| Crystal | System | Method | Remark | Result |
|---|---|---|---|---|
| an isolated pair of neutral Ar and Ga atoms | lowest electronic state found, relative to the separate atoms | scalar-relativistic CCSD(T) | not checked against measurements | potential energy of interaction with the atoms 0.9 Å apart 135.9 eV; potential energy of interaction with the atoms 1 Å apart 91.46 eV; potential energy of interaction with the atoms 1.1 Å apart 62.08 eV; potential energy of interaction with the atoms 1.2 Å apart 42.13 eV; potential energy of interaction with the atoms 1.3 Å apart 28.60 eV; potential energy of interaction with the atoms 1.4 Å apart 19.50 eV |
| DB_Si (Ge2O back-bond configuration) near the Si0.75Ge0.25(001)/SiO2/HfO2 interface (Si0.75Ge0.25 at the in-plane lattice constant of Si) | 0.4 Å into the Si0.75Ge0.25 from interface 4, the lower (001) face of Si0.75Ge0.25 against SiO2, total charge 0, reaction: Si-H + H2O → Si-OH + H2 | HSE | one path at one site in one model; more than one step, with one saddle converged; the products have a lower arrangement; not checked against measurements | back-reaction barrier, E_b,rev 1.44 eV |
| gas-phase ion-pair formation e⁻ + GeMe3(vinyl) → GeMe2(vinyl)⁺ + CH3⁻ + e⁻ | - | PBE0-D3(BJ)//ωB97X-D3(BJ) | not checked against measurements | 0 K thermochemical threshold energy 9.55 eV |
| atomic H adsorbed on Ru(0001) precovered with 1.9 dmpd per nm² | 1.59 nm² cell, dmpd: 2,4-dimethylpentadienyl | optB88-vdW//rev-vdW-DF2 | the same calculation in rev-vdW-DF2 missed its lab check on clean surfaces | formation energy with H2(g) as the reference state -0.42 eV |